Q: What does r²SCAN give for orthorhombic palladium dioxide (PdO$_2$) (space group Pnnm, No. 58) (NSP calculation)?
A: The calculated band gap E$_g$ is 0.43 eV.

Task: estimate the r²SCAN result for monoclinic strontium metavanadate (SrV$_2$O$_6$) (space group C2/m, No. 12) (NSP calculation).
Answer: calculated band gap E$_g$ 3.12 eV

Q: What does r²SCAN give for hexagonal ThPdPb (space group P6$_3$mc, No. 186)?
A: The calculated band gap E$_g$ is 0.00 eV.

As measured, CdIn2Se4 (I-4) has a band gap of 1.3 eV (β, indirect, absorption edge).
Task: estimate the HSE result for defect chalcopyrite cadmium indium selenide (space group I$\bar{4}$, No. 82).
Answer: calculated band gap E$_g$ 1.85 eV

Task: estimate the HSE result for rhombohedral NaHfON (space group R3m, No. 160).
Answer: calculated band gap E$_g$ 4.77 eV

Q: What does HSE give for trigonal MoTeSe (space group P3m1, No. 156)?
A: The calculated band gap E$_g$ is 0.46 eV.

Q: What does r²SCAN+rVV10 give for OsO2F (space group C2221)?
A: The calculated band gap E$_g$ is 0.00 eV.

Task: estimate the HSE result for orthorhombic Nd$_2$SnS$_5$ (space group Pbam, No. 55) (remark: 4f levels left out).
Answer: calculated band gap E$_g$ 0.62 eV